Calculated properties

When Zn5Sn2S7 in R3m is calculated with PBEsol, the ΔE_f is -0.63 eV atom⁻¹.

When PbSn3Co2 in Pn-3m is calculated with PBEsol, the ΔE_f is 0.00 eV atom⁻¹.

When RuMn3Y2Si4 in P-4m2 is calculated with HSE06 (remark: doubtful), the ΔE_f is -0.68 eV atom⁻¹.

We ran rev-vdW-DF2 on SnHf4Se8Te2 in P3m1 and found that its ΔE_f is -1.03 eV atom⁻¹.

We ran r²SCAN on MoSn2 in Fddd and found that its ΔE_f is 0.06 eV atom⁻¹.

When AlW2Ta in Fm-3m is calculated with RPA@PBEsol (remark: doubtful: it includes the strain energy of another functional's geometry), the ΔE_f is 0.15 eV atom⁻¹.

When Co8Ta3Ti in P3m1 is calculated with PET-OMat-S (machine-learned potential), the ΔE_f is -0.25 eV atom⁻¹.

When Cu4Co5Ge2Sb in P3m1 is calculated with PBEsol, the ΔE_f is 0.05 eV atom⁻¹.

We ran LDA on Al3As2Sb in Immm and found that its ΔE_f is -0.17 eV atom⁻¹.

We ran PBEsol on TaK3SeTe3 in Cm (Cm-ordered, unlike-pair fraction 44%) and found that its ΔE_f is -0.80 eV atom⁻¹.

We ran BEEF-vdW on MgZrRuRh in P-42m (remark: doubtful: it includes the strain energy of another functional's geometry) and found that its ΔE_f is -0.57 eV atom⁻¹.

We ran PBEsol on Pd2Li13 in P-1 and found that its ΔE_f is -0.13 eV atom⁻¹.